Simulation summary

* H-Si(111) surface with each top Si atom singly terminated, etch step (*Si)3SiBr + HBr(g) → (*Si)2SiBr2 + *SiH (HBr breaking the Si-Si back bond), simulation box with 1.15 nm² in-plane area: HSE06-D3(BJ)//r2SCAN+rVV10 (remark: not checked against measurements) adsorption energy ΔE$_{ads}$ of the unreacted species (more negative = more strongly bound) -0.25 eV
* α-cristobalite SiO2(101) with 4.9 single silanols per nm², reaction O-Hf(OiPr)3* + H2O → O-Hf(OH)(OiPr)2* + iPrOH (co-reactant's ligand exchange; following O-H* + Hf(OiPr)4 → O-Hf(OiPr)3* + iPrOH; the grafted Hf is bonded to one O and one OH of the surface), 1.63 nm² cell: rev-vdW-DF2//r2SCAN+rVV10 (remark: not checked against measurements; the reference surface relaxed to a lower form) E$_{ads}$ of the unreacted molecule (negative = bound) -0.77 eV, E$_{rxn}$ (separated products vs. separated reactants) 0.16 eV, ΔE$_{rxn}$ from the separated reactants to the adsorbed products, prior to desorption -0.60 eV, energy required to desorb the gaseous product 0.76 eV